- α-cristobalite SiO2(101) with 4.9 single silanols per nm², band of the Ru-O stretch of OH bonded to Ru (one mode per cell) at the reacting site after the step O-Ru(C5H5)* + H2O → O-Ru(OH)* + CpH (earlier: RuCp2 binds at O-H and loses Cp as CpH), 1.6 nm² cell: GGA-PBEsol (remark: such values missed their lab check in r2SCAN+rVV10; the product may have lower forms; less sure, as it couples to atoms that were held) harmonic frequency ω 604 cm^-1
- monoclinic hafnium oxide, vacancy–Sn complex (Va_O–Sn_Hf), net charge -2, at the O lattice position having 3 Hf atoms 2.04 to 2.14 Å away: r²SCAN (remark: such values missed their lab check) initial-state O 1s core-level binding energy shift relative to the pristine crystal for an atom 2.3 Å from the defect center -0.41 eV, initial-state O 1s core-level binding energy shift relative to the pristine crystal for an atom 2.5 Å from the defect center -0.68 eV, initial-state ΔE_B(O 1s), defective minus perfect crystal, for a single atom 2.8 Å from the defect centre (lower signed value of 2 site types there) -0.92 eV, O 1s BE shift vs. defect-free bulk in the initial-state approximation (single atom 2.8 Å from the defect centre, higher-valued of 2 environments at this distance) -0.71 eV, initial-state O 1s core-level binding energy shift relative to the pristine crystal for an atom 2.9 Å from the defect center -0.17 eV, ΔE_B(O 1s) relative to the perfect crystal (initial state, mean of 2 atoms 3.0 Å from the defect centre) -0.21 eV